[r2SCAN] ordered Sn0.125Ge0.125Si0.75 (space group Amm2, no. 38): unit cell dimension a = 3.960 Å, length of lattice vector b = 7.944 Å, c = 11.23 Å
[HSE06] CaGe2O5 (space group P-1), Na substituting for Ge (site 1 of 3), 1 in 8: unit cell dimension a = 5.610 Å, length of lattice vector b = 5.477 Å, c = 7.285 Å, average distance from the dopant site to its 6 nearest neighbors = 2.281 Å, change in cell volume per atom = 6.534 %
[PBEsol] Ni6CuGe (space group P-6m2): unit cell dimension a = 4.966 Å, c = 4.037 Å
[r2SCAN] Ni6AgS8 (space group R-3), Se substituting for S (next to 1 Ag and 3 Ni), 1 in 16: unit cell dimension a = 9.049 Å, c = 10.29 Å, average distance from the dopant site to its 4 nearest neighbors = 2.381 Å, change in cell volume per atom = 0.957 %
[PBEsol] ordered Ba0.5Sr0.5F, (11-20) surface slab, film thickness ~9 Å, plane indexed on the ordered lattice: unit cell dimension a = 7.058 Å, length of lattice vector b = 7.599 Å, nearest-neighbor distance averaged over all atoms = 2.426 Å, thickness d from the bottommost to the topmost atom = 6.652 Å
[r2SCAN] Pt1 Te2 (space group P-3m1, no. 164), Te-site S (STe), 1-in-18 replacement: unit cell dimension a = 4.018 Å, c = 5.571 Å, average distance from the dopant site to its 3 nearest neighbors = 2.497 Å, change in cell volume per atom = -0.808 %
[r2SCAN] Ag1 Cu1 Mg1 Y1 (space group F-43m, no. 216): unit cell dimension a = 6.805 Å
[r2SCAN] Cd3 S1 Te2 (space group P1, no. 1), Te-site I (ITe) (site 1 of 4), 1-in-8 replacement: unit cell dimension a = 4.513 Å, length of lattice vector b = 7.764 Å, c = 12.01 Å, average distance from the dopant site to its 4 nearest neighbors = 3.092 Å, change in cell volume per atom = 2.182 %
[r2SCAN] Cd2Zn3S2Te3 (space group Cm), Ga substituting for Cd (next to 4 Te), 1 in 6: unit cell dimension a = 7.326 Å, length of lattice vector b = 4.230 Å, c = 17.69 Å, average distance from the dopant site to its 4 nearest neighbors = 2.703 Å, change in cell volume per atom = -0.404 %
[HSE06] Ga6As5Sb (space group Pm): unit cell dimension a = 7.057 Å, length of lattice vector b = 4.073 Å, c = 9.977 Å
[r2SCAN] Au2Cu (space group P-62m): unit cell dimension a = 7.488 Å, c = 2.897 Å, crystallographic density Dx = 16.20 g/cm^3, nearest-neighbor distance averaged over all atoms = 2.687 Å, shortest interatomic distance = 2.640 Å
[PBEsol] Ti5In6 (space group C2/m), Ta substituting for Ti (site 2 of 3), 1 in 15: unit cell dimension a = 8.475 Å, length of lattice vector b = 13.16 Å, c = 4.526 Å, average distance from the dopant site to its 10 nearest neighbors = 2.907 Å, change in cell volume per atom = 0.266 %